First-principles data

Cd4HgSe5 (Cm) by DFT (PBEsol) → formation energy -0.49 eV/atom
Mo<sub>3</sub>AlC<sub>2</sub> (P6<sub>3</sub>/mmc, no. 194), fixed Ta<sub>3</sub>AlC<sub>2</sub> cell by DFT (PBEsol) → mean distance to the nearest neighbour 2.260 Å, mean distance from the Mo site to its first shell of neighbours 2.158 Å
MnVNP (Cc, no. 9), +1.6% (001) biaxial strain by DFT-LDA → volume 10.7 Å³/atom
ordered NbAs<sub>0.375</sub>P<sub>0.625</sub> (Cm, no. 8), +3% (001) biaxial strain by DFT (r2SCAN) → energy relative to the unstrained cell 27.01 meV/atom, mean in-plane stress, positive in tension 8.546 GPa